DFT results

## gas-phase dissociative ionization e⁻ + Al(C5Me5) → Al + C5Me5⁺ + 2 e⁻
r²SCAN-D4//ωB97X-D3(BJ) results
remark: not checked against measurements
thermochemical threshold energy at 0 K: 10.26 eV

## gas-phase dissociative ionization e⁻ + SnH2(NMe2) → SnH(NMe2) + H⁺ + 2 e⁻
r²SCAN-D4//ωB97X-D3(BJ) results
remark: not checked against measurements
thermochemical threshold energy at 0 K: 15.20 eV

## gas-phase dissociative ionization e⁻ + SiH2(NHtBu)2 → SiH(NHtBu)2 + H⁺ + 2 e⁻
B2GP-PLYP-D3(BJ)//ωB97X-D3(BJ) results
remark: not checked against measurements
thermochemical threshold energy at 0 K: 17.46 eV

## process e⁻ + B(CO) → B⁻ + CO (DEA, gas phase)
PBE0-D3(BJ)//ωB97X-D3(BJ) results
remark: not checked against measurements
thermochemical threshold energy at 0 K: 1.16 eV